Computed values

Task: estimate the r2SCAN result for the (11-20) surface of Ni2Ga3 (P-3m1) (slab: large).
Answer: energy of hydrogen adsorption with the regularized-restored SCAN (r²SCAN) functional -0.40 eV, r²SCAN adsorption energy of CO -1.552 eV and E_ads(H) − E_ads(CO) (r²SCAN) 1.15 eV

Q: What does PBEsol give for Hf2Ag (I4/mmm)?
A: The V/N is 20 Å^3/atom.